r2SCAN predicts that the (210) surface of CaGaP [P4/nmm] has a surface energy of 0.56 J m⁻².
r2SCAN gives the (111) surface plane of La$_2$Pd$_5$Cu$_5$ [Cmmm, orthorhombic] a surface energy of 1.44 J m⁻².
r2SCAN gives the (010) surface plane of BaMg$_{40}$Zn$_7$N$_{32}$ [Imm2, orthorhombic] (remark: may be polar) a surface energy of 0.97 J m⁻².
r2SCAN predicts that the (31$\bar{1}$) surface plane of TlAgHgSe$_3$ [Cm, monoclinic] has a surface energy of 0.25 J m⁻².
r2SCAN predicts that the (100) surface plane of Ni$_7$Si [Fm$\bar{3}$m, cubic] has a surface energy of 2.50 J m⁻².
r²SCAN+rVV10 gives the (120) surface of KVO3 [Pbcm] a surface energy of 0.39 J m⁻².
r2SCAN gives the (001) surface of Sr2GaSbO6 [I4/m] a surface energy of 1.33 J m⁻².
r2SCAN predicts that the (11$\bar{2}$3) surface plane of Cu$_3$ScSe$_3$ [R$\bar{3}$, rhombohedral] has a surface energy of 0.32 J m⁻².
r2SCAN predicts that the (100) surface of Ta3W2Os [Cmmm] has a surface energy of 3.22 J m⁻².
r²SCAN+D4 predicts that the (60$\bar{1}$) surface plane of Sb$_2$OSe$_2$ [C2/m, monoclinic] has a surface energy of 0.28 J m⁻².
r²SCAN+rVV10 predicts that the (11$\bar{2}$3) surface plane of LuPt$_2$Cu$_3$ [R3m, rhombohedral] has a surface energy of 2.00 J m⁻².
r²SCAN+D4 predicts that the (010) surface plane of ordered Ta$_{0.5}$Nb$_{0.5}$S$_2$ [Pm, monoclinic] has a surface energy of 1.26 J m⁻².
r²SCAN+rVV10 gives the (102) surface plane of RbYS$_4$ [P4/nbm, tetragonal] a surface energy of 0.59 J m⁻².
r2SCAN gives the (100) surface plane of Zr$_2$Be$_2$In [P4/mbm, tetragonal] a surface energy of 2.12 J m⁻².
r2SCAN predicts that the (11-1) surface of BiTeO4 [Cc] (remark: may be polar) has a surface energy of 0.75 J m⁻².
r2SCAN predicts that the (110) surface of LaNi4Pt [F-43m] (remark: perhaps lowered by a distortion) has a surface energy of 1.32 J m⁻².